Computed values

the gas-phase dissociative electron attachment e⁻ + Ru(dmae) → Ru + dmae⁻ (dmae: 2-dimethylaminoethoxo) was studied in r²SCAN-D4//ωB97X-D3(BJ) (remark: not checked against measurements; a ground state's spin is unsure; an atom's spin-orbit lowering may be too small), where its thermodynamic energy threshold E_thr at 0 K equals 1.55 eV. The Hᵢ–C_O center in m-hafnium oxide (charge 0, spin 1/2, on the O site with 3 Hf at a mean 2.08 Å, about C1 symmetry, nucleus: C with 1 H at 1.10 Å and 3 Hf at 2.18 to 2.30 Å, part of the defect and with the most spin) was studied in PBEsol on HSE06 geometries (remark: this charge is never the stable one), where its ¹³C isotropic hyperfine parameter a_iso equals 43.9 MHz, its b(¹³C) (where A∥ = a + 2b) equals 58.5 MHz and its spin density integrated over the atom's Voronoi cell equals 0.634 electrons. Within RPBE on r²SCAN geometries, Ag migration by the vacancy mechanism in CoSi2 in Fm-3m (on Co's site, paired with a vacancy of Co) (remark: not checked against measurements) is found to have a vacancy–solute binding energy, positive for attraction of 0.04 eV. interstitial H in amorphous In-Ga-Zn oxide (In:Ga:Zn = 3:1:1) (168-atom sample no. 6) was studied in DD-PBE0 (remark: a learned potential made the glass; the activation energy is too high, to judge by measurements), where its effective long-range hopping barrier with the deepest site as energy zero, charge +1 equals 1.45 eV.